{"compound": "gas-phase dissociative electron attachment e⁻ + SiCl3(NHMe) → SiCl3⁻ + NHMe", "method": "r2SCAN-D4//ωB97X-D3(BJ)", "remark": "not checked against measurements", "thermochemical onset at 0 K [eV]": 1.39}
{"compound": "gas-phase dissociative electron attachment e⁻ + HfCp(NMe2)2 → HfCp(NMe2) + NMe2⁻", "method": "PBE0-D3(BJ)//ωB97X-D3(BJ)", "remark": "not checked against measurements", "thermochemical onset at 0 K [eV]": 3.50}